DFT results

Compound & Symmetry & Theory & Enthalpy of formation [eV atom⁻¹] \\
\hline
Eu2PO3N & Cmc21 & r2SCAN+rVV10 & -2.6 \\